First-principles data

Formula; Symmetry; Functional; Result
monoclinic Y5ScS6; C2/m, no. 12; r2SCAN; "electron occupation of the 4d subshell per yttrium atom 2.2; electron occupation of the 3d subshell per scandium atom 1.9; band center ε_3d − EF of occupied Sc states -3.27 eV; electron occupation of the 3p subshell per sulfur atom 4.7; band center ε_3p − EF of occupied S states -5.60 eV"
orthorhombic TiCrSb; Pnma, no. 62; r2SCAN; "electron occupation of the 5p subshell per antimony atom 3.8; band center ε_5p − EF of occupied Sb states -4.16 eV"
orthorhombic La3TiSe6; Cmc2_1, no. 36; r2SCAN+rVV10; "electron occupation of the 5d subshell per lanthanum atom 1.7; electron occupation of the 4f subshell per lanthanum atom 0.2; occupied La 4f band centre relative to the VBM -2.39 eV; electron occupation of the 3d subshell per titanium atom 2.6; occupied Ti 3d band centre relative to the VBM -2.36 eV; electron occupation of the 4p subshell per selenium atom 4.6"
orthorhombic Ag5Se; Cmmm, no. 65; r2SCAN; "electron occupation of the 4d subshell per silver atom 9.9; band center ε_4d − EF of occupied Ag states -4.64 eV; electron occupation of the 4p subshell per selenium atom 4.8; band center ε_4p − EF of occupied Se states -3.65 eV"
cubic Ni4SnSe8; F-43m, no. 216; r2SCAN; "electron occupation of the 3d subshell per nickel atom 8.6; band center ε_3d − EF of occupied Ni states -2.69 eV; electron occupation of the 5s subshell per tin atom 1.3; band center ε_5s − EF of occupied Sn states -8.66 eV; electron occupation of the 5p subshell per tin atom 2.1; electron occupation of the 4p subshell per selenium atom 4.5"
rhombohedral TlIn2UI6; R3, no. 146; r2SCAN+U; "electron occupation of the 6s subshell per thallium atom 2.0; occupied Tl 6s band centre relative to the VBM -5.09 eV; electron occupation of the 6p subshell per thallium atom 0.9; electron occupation of the 5s subshell per indium atom 2.0; occupied In 5s band centre relative to the VBM -3.24 eV; electron occupation of the 5p subshell per indium atom 0.9"
Mn7Sn(PO4)12; P1; r2SCAN+U; "electron occupation of the 3p subshell per phosphorus atom 1.0; band center ε_3p − EF of occupied P states -5.14 eV; electron occupation of the 2p subshell per oxygen atom 4.9; band center ε_2p − EF of occupied O states -2.95 eV"
cubic CePt4Ge12; Im-3, no. 204; r2SCAN; "electron occupation of the 4s subshell per germanium atom 1.5; band center ε_4s − EF of occupied Ge states -8.24 eV; electron occupation of the 4p subshell per germanium atom 2.6; band center ε_4p − EF of occupied Ge states -3.24 eV"
Ti3NiIr2In2Ga; Amm2; r2SCAN; "electron occupation of the 3d subshell per titanium atom 2.8; band center ε_3d − EF of occupied Ti states -2.27 eV; electron occupation of the 3d subshell per nickel atom 8.9; band center ε_3d − EF of occupied Ni states -2.14 eV; electron occupation of the 5d subshell per iridium atom 8.0; band center ε_5d − EF of occupied Ir states -3.33 eV"
monoclinic LiSiS2; P2/m, no. 10; r2SCAN; "electron occupation of the 3p subshell per silicon atom 2.3; electron occupation of the 3p subshell per sulfur atom 4.8; occupied S 3p band centre relative to the VBM -2.71 eV"
orthorhombic La3GaN; Imma, no. 74; r2SCAN+rVV10; "electron occupation of the 5d subshell per lanthanum atom 1.9; band center ε_5d − EF of occupied La states -1.73 eV; electron occupation of the 4f subshell per lanthanum atom 0.2; band center ε_4f − EF of occupied La states -1.95 eV; electron occupation of the 4s subshell per gallium atom 1.3; band center ε_4s − EF of occupied Ga states -5.59 eV"
monoclinic RbPb2LaBr8; P2/m, no. 10; r2SCAN+rVV10; "electron occupation of the 4p subshell per rubidium atom 6.0; occupied Rb 4p band centre relative to the VBM -9.10 eV; electron occupation of the 6s subshell per lead atom 2.0; occupied Pb 6s band centre relative to the VBM -6.33 eV; electron occupation of the 6p subshell per lead atom 1.3; electron occupation of the 5d subshell per lanthanum atom 1.6"
double perovskite barium nickel tungstate; -; r2SCAN+U; "electron occupation of the 2p subshell per oxygen atom 5.1; occupied O 2p band centre relative to the VBM -1.96 eV"
monoclinic Nb2PtSe2S4; C2/m, no. 12; r2SCAN+rVV10; "electron occupation of the 5d subshell per platinum atom 8.5; band center ε_5d − EF of occupied Pt states -3.60 eV; electron occupation of the 4d subshell per niobium atom 3.9; electron occupation of the 4p subshell per selenium atom 4.3; band center ε_4p − EF of occupied Se states -2.92 eV; electron occupation of the 3p subshell per sulfur atom 4.4"
RbHSeO4; P1; r2SCAN; "electron occupation of the 2p subshell per oxygen atom 4.9; occupied O 2p band centre relative to the VBM -1.94 eV"
monoclinic Cr3Sn2Se6; C2/m, no. 12; r2SCAN; "electron occupation of the 3d subshell per chromium atom 4.7; band center ε_3d − EF of occupied Cr states -2.55 eV; electron occupation of the 5s subshell per tin atom 1.9; band center ε_5s − EF of occupied Sn states -6.39 eV; electron occupation of the 5p subshell per tin atom 1.7; electron occupation of the 4p subshell per selenium atom 4.6"